Calculated properties

Crystal, Space group, Method, Basal-plane ρλ [10⁻¹⁶ Ω m²], ρλ along the c-axis [10⁻¹⁶ Ω m²], Hill-averaged Poisson ratio, Longitudinal wave velocity of the polycrystalline aggregate [km/s], Polycrystalline transverse sound velocity [km/s], Θ_D (elastic) [K]
ordered Ba₀.₅Ca₀.₅CuSi, P3̄m1, DFT (PBEsol), 9.896, 25.91, 0.301, 4.685, 2.499, 297.9